Simulation summary

β-Ga2O3 (space group C2/m) doped with 3.2×10²¹ cm⁻³ Re (8.33% substitution on the Ga sublattice), ordered array of neutral impurities, 6 nearest-neighbor O, pure host's r2SCAN lattice, spin-orbit coupling neglected
functional: r2SCAN
remark: not checked against measurements; dopant states pin the Fermi level, so the carrier count is an estimate
projection of the CBM state onto Re: 10 %
exchange splitting of the conduction band minimum (minority minus majority spin): -0.033 eV